Simulation summary

The (100) surface of Ag2CdGeS4 (Pna21) (ending in AgCdS2 over GeS) was studied in DFT-r2SCAN, where its outer atoms move out from slab middle (Cd) equals -0.66 Å and its outer atoms move out from slab middle (Ag) equals -0.64 Å. Within DFT-r2SCAN, the (01-15) facet of GaVO2 (R-3m) (a half-occupied layer of Ga termination above O) is found to have a moment within spheres of topmost atoms (V) of 1.39 μB. A self-trapped hole in Sr4Hf3SnO12 (P-1) was studied in DFT-r2SCAN, where its trapping energy equals 0.52 eV, its level above valence band equals 1.52 eV, its distortion energy equals 1.00 eV and its hopping barrier equals 0.16 eV. The (001) surface of Ag2InGaTe4 (I-4) (ending in half a plane of Te over AgGa, from the bulk band edges) was studied in r2SCAN+rVV10, where its ionization energy equals 4.87 eV.